With GFN1-xTB (tight binding), we obtain for cubic Nb (Fm-3m, No. 225) an energy relative to the bcc structure of 160.6 meV/atom.

Calculations on α-Zr (P6₃/mmc, No. 194) with LDA (remark: doubtful: it includes the strain energy of another functional's geometry) yield an energy relative to the bcc structure of -45.00 meV/atom.

With PET-OMAD-S (machine-learned potential), we obtain for omega-Ta (P6/mmm, No. 191) an energy relative to the bcc structure of 232.7 meV/atom.